DFT results

compound, system, theory, remark, "energy of adsorption, negative when adsorption is favorable [eV]"
SiH3(NiPr2)/a-SiO2 with 4.1 surface OH groups per nm², "coverage 0.69 per nm², intact", rev-vdW-DF2//r²SCAN+rVV10, "the same calculation in r2SCAN+rVV10 missed its lab check; one small patch, and a learned potential made the glass; the surface is metastable, as it has a lower form; at best metastable, as a reacted form is lower in r2SCAN+rVV10", -0.82